First-principles data

Calculations on In2NP (P3m1) with r2SCAN+SOC yield an atomic volume of 20.3 Å^3/atom.

Calculations on Zn₃Mg₂S₃Se₂ (R3m, rhombohedral) with PBEsol yield an atomic volume of 21.7 Å^3/atom.